compound & space group & functional & result \\
\hline
NbV6W & Amm2 & r2SCAN meta-GGA & Bader partial charge averaged over Nb sites -0.16 e; Bader partial charge averaged over V sites 0.26 e; Bader partial charge averaged over W sites -1.40 e \\
PdCrO$_{4}$ & Cmmm, no. 65 & r2SCAN meta-GGA & ΔH$_{f}$ -1.29 eV/atom \\
Ca$_{2}$MgSb$_{2}$ & P2$_{1}$/c, no. 14 & r2SCAN+rVV10 shifted to the HSE06 gap & n$_{∞}$ 3.04; optical dielectric constant 9.25; 589 nm refractive index 3.85; birefringence in the long-wavelength limit 0.039; birefringence Δn at 589 nm 0.055; photon energy at which the direct absorption coefficient reaches 1 μm⁻¹ 1.98 eV \\
ordered Hg$_{1.5}$Cd$_{1.5}$SbBr$_{3}$ & P$\bar{3}$m1, no. 164 & r2SCAN+rVV10 & average Bader volume of Hg 29.5 Å^3; average Bader volume of Cd 21.2 Å^3; average Bader volume of Sb 32.4 Å^3; average Bader volume of Br 35.7 Å^3 \\